* Mg4Zn2As3N9 (Cmc21, No. 36), Al_Mg center: the study of a defect in HSE06 (with r2SCAN's lattice and size correction) HSE06 depth of the Al donor level below the CBM 0.21 eV, HSE06 defect acceptor level above the VBM 3.50 eV, HSE06 energy separation between the deepest defect level and the nearest band edge 0.21 eV
* MgZnSi2N4 (Pc), Al on Mg's site: a hydrogen-like model (on r2SCAN's band mass) (remark: a hydrogen-like estimate) HSE06 depth of the Al donor level below the CBM 0.06 eV, HSE06 energy separation between the deepest defect level and the nearest band edge 0.06 eV
* Mg4ZnO5 (C2/m, No. 12), Al_Mg center: a hydrogen-like model (on r2SCAN's band mass) (remark: a hydrogen-like estimate) HSE06 depth of the Al donor level below the CBM 0.04 eV, HSE06 energy separation between the deepest defect level and the nearest band edge 0.04 eV